Calculated properties

| crystal | space group | case | functional | remark | result |
|---|---|---|---|---|---|
| GaPtZr | P63/mmc | +1.5% uniaxial strain along [11-20] | r²SCAN+SOC | doubtful | energy relative to the unstrained cell 2.632 meV/atom |
| antiperovskite Mg3NSb | - | -1.6% biaxial strain in the (001) plane | SevenNet-0 (machine-learned potential) | - | energy relative to the unstrained cell 3.267 meV/atom; mean in-plane stress, positive in tension -1.982 GPa |
| InSbF6 | C2/m | +2.25% shear strain between [100] and [010] | DFT (PBEsol) | - | energy relative to the unstrained cell 0.286 meV/atom; shear stress 0.224 GPa |
| BiTlAg2Cl6 | R3 | +2% biaxial strain in the (0001) plane | DFT (PBEsol) | - | energy relative to the unstrained cell 1.852 meV/atom; mean in-plane stress, positive in tension 0.555 GPa |
| zinc-blende gallium mononitride | - | +3% biaxial strain in the (110) plane | BEEF-vdW | - | energy relative to the unstrained cell 23.38 meV/atom; mean in-plane stress, positive in tension 10.25 GPa |
| cubic distrontium silicide | - | -1.6% biaxial strain in the (001) plane | vdW-DF-cx | - | energy relative to the unstrained cell 4.383 meV/atom; mean in-plane stress, positive in tension -1.264 GPa |
| elemental silicon | C2/m | +4.5% biaxial strain in the (001) plane, other dimensions held | SCC-DFTB (tight binding) | - | energy relative to the unstrained cell 50.92 meV/atom; mean in-plane stress, positive in tension 7.853 GPa |
| Cd3SnSe4 | I-42m | +2% uniaxial strain along [100] | MACE-MPA-0 (machine-learned potential) | - | energy relative to the unstrained cell 0.538 meV/atom; uniaxial stress, positive in tension 0.280 GPa |
| Al4NP2Sb | P-4m2 | -0.8% biaxial strain in the (110) plane | r²SCAN+SOC | - | energy relative to the unstrained cell 1.210 meV/atom; mean in-plane stress, positive in tension -1.285 GPa |
| ordered Mg0.25Cd0.75Se0.25Te0.75 | Pmm2 | +1% uniaxial strain along [010] | r2SCAN meta-GGA | - | energy relative to the unstrained cell 0.426 meV/atom; uniaxial stress, positive in tension 0.410 GPa |
| beta-beryllium monoxide | - | -1% uniaxial strain along [110] | DFT-LDA | - | energy relative to the unstrained cell 0.854 meV/atom; uniaxial stress, positive in tension -3.500 GPa |
| ordered Hg0.4Zn0.6S0.4Te0.6 | R3m | +1.5% shear strain between [1-100] and [11-20] | PET-OMAD-S (machine-learned potential) | - | energy relative to the unstrained cell 0.379 meV/atom; shear stress 0.305 GPa |
| zirconium oxide | Pca21 | +3.6% shear strain between [001] and [010] | DFT (PBEsol) | - | energy relative to the unstrained cell 3.726 meV/atom; shear stress 2.947 GPa |
| hexagonal zinc(II) sulfide | - | +0.75% shear strain between [0001] and [1-100] | SG4 | - | energy relative to the unstrained cell 0.101 meV/atom; shear stress 0.204 GPa |
| Be2FrBO3F2 | R32 | +2% biaxial strain in the (0001) plane, other dimensions held | DFT (PBEsol) | - | energy relative to the unstrained cell 8.230 meV/atom; mean in-plane stress, positive in tension 4.500 GPa |
| NaKInGaF6 | F-43m | +1.5% shear strain between [001] and [110] | r²SCAN+D3(BJ)-ATM | - | energy relative to the unstrained cell 0.140 meV/atom; shear stress 0.215 GPa |
| MgSnSe2 | P63mc | +1.6% uniaxial strain along [1-100] | r²SCAN+rVV10 | - | energy relative to the unstrained cell 0.722 meV/atom; uniaxial stress, positive in tension 0.517 GPa |
| Ti4N3 | Cmmm | -2.25% uniaxial strain along [010], other dimensions held | MACE-MPA-0 (machine-learned potential) | - | energy relative to the unstrained cell 6.732 meV/atom; uniaxial stress, positive in tension -9.081 GPa |
| wurtzite cadmium(II) sulfide | P63mc | -2.25% uniaxial strain along [1-100] | Stillinger-Weber (force field) | - | energy relative to the unstrained cell 4.202 meV/atom; uniaxial stress, positive in tension -2.410 GPa |
| AlCuCOCl4 | P-1 | -1% uniaxial strain along [100] | rVV10 | - | energy relative to the unstrained cell 0.142 meV/atom; uniaxial stress, positive in tension -0.211 GPa |
| tetradymite (Bi2Te2S) | R-3m | +3.38% shear strain between [1-100] and [0001] | DFT-LDA | - | energy relative to the unstrained cell 2.744 meV/atom; shear stress 0.800 GPa |
| SrY2F8 | C2/m | -0.5% uniaxial strain along [001] | PET-MAD-S 1.6 (machine-learned potential) | - | energy relative to the unstrained cell 0.145 meV/atom; uniaxial stress, positive in tension -0.710 GPa |
| rock-salt lead monoselenide | - | +1% biaxial strain in the (110) plane, other dimensions held | GFN1-xTB (tight binding) | - | energy relative to the unstrained cell 3.626 meV/atom; mean in-plane stress, positive in tension 2.160 GPa |
| ordered Cd0.6Hg0.4Se | I-4m2 | -1% uniaxial strain along [100] | r2SCAN meta-GGA | - | energy relative to the unstrained cell 0.382 meV/atom; uniaxial stress, positive in tension -0.420 GPa |